Simulation summary

## ScTiSn (P4/nmm)
DFT-r2SCAN results
resistivity–mean free path product along the worst axis: 73.3 ×10⁻¹⁶ Ω m²

## Ca3AgGa (Cmcm, No. 63)
DFT-r2SCAN results
resistivity–mean free path product along the worst axis: 23.1 ×10⁻¹⁶ Ω m²